With r²SCAN+rVV10, we obtain for Sn2(PO4)Cl in Cmcm a magnetic moment per atom of 0.0 μB per atom. With r²SCAN+rVV10, we obtain for MgNiGe3As4 in P3m1 (no spin) a volume of 21 Å3/atom.